Computed values

Compound; Case; Theory; Remark; Isotropic ¹¹⁵In hyperfine coupling [MHz]; Principal ¹¹⁵In hyperfine value (smallest in size) [MHz]; Principal ¹¹⁵In hyperfine value (middle in size) [MHz]; Principal ¹¹⁵In hyperfine value (largest in size) [MHz]
amorphous InGaZnO4 of low density (5.24 g/cm³); "In atom (neighbours O at 2.11, 2.14, 2.16, 2.17, 2.25 and 2.30 Å; nearest metal Zn at 3.06 Å; 2.96 Å from the defect) at interstitial H (charge 0; as H on metal; nearest metals Zn at 1.8 Å, In at 2.7 Å, In at 3.0 Å, Zn at 3.4 Å and Zn at 3.5 Å)"; LAK on r2SCAN geometries; "a learned potential made the glass; the isotropic part lacks core polarization; this form is never the stable one in HSE06"; -32.3; -30.8; -32.2; -34.0